Calculated properties

Calculations on a shorted capacitor of wurtzite ZnO (0001) between MoSi2(110) electrodes (8 cation planes thick, tetragonal MoSi2 strained to fit the film, abrupt single-domain model, at the interface that the polarization points toward) with r2SCAN+rVV10 (remark: not checked against measurements; the electrode is strained by up to 5.6%) yield a Zn(film)–Si(electrode) contacts per unit interface area of 9.5 per nm², a minimum Zn(film)–Si(electrode) interatomic distance d_min of 2.60 Å, an average Zn(film)–Si(electrode) contact distance of 2.70 Å, a Zn(film)–Mo(electrode) contacts per unit interface area of 11.1 per nm², a minimum Zn(film)–Mo(electrode) interatomic distance d_min of 2.69 Å and an average Zn(film)–Mo(electrode) contact distance of 2.96 Å.